We ran PET-MAD-S 1.6 (machine-learned potential) on hexagonal La2O3 (P-3m1) (-3% isotropic strain within the (0001) plane) and found that its energy relative to the unstrained cell is 23.84 meV/atom and its mean in-plane stress, positive in tension is -8.088 GPa.
We ran PET-MAD-S 1.6 (machine-learned potential) on Nb5Si3 (P63/mcm) (-2% isotropic strain within the (11-20) plane) and found that its energy relative to the unstrained cell is 13.59 meV/atom and its mean in-plane stress, positive in tension is -6.999 GPa.